When the complex formed by antisite Ga on the As sublattice and antisite Ga on the As sublattice in zinc-blende GaAs (charge +1, spin 1/2, about Cs symmetry, nucleus: As with 4 Ga at 2.45 to 2.47 Å, 3.39 Å from the atom with the most spin, mean of 2 alike) is calculated with HSE06 (remark: the ground state is unsure), the quadrupole coupling eQVzz/h of ⁷⁵As is 47.7 MHz, the field-gradient asymmetry η is 0.64, the net spin on the atom (in its Voronoi cell) is 0.060 electrons, the net s spin on the atom (in its PAW sphere) is 0.003 electrons, the net p spin on the atom (in its PAW sphere) is 0.032 electrons and the net d spin on the atom (in its PAW sphere) is 0.001 electrons.